Calculated properties

Task: estimate the HSE12s result for tetragonal MnCo3Pt2Ni2 (space group P-4m2).
Answer: net spin moment 1.6 μB/atom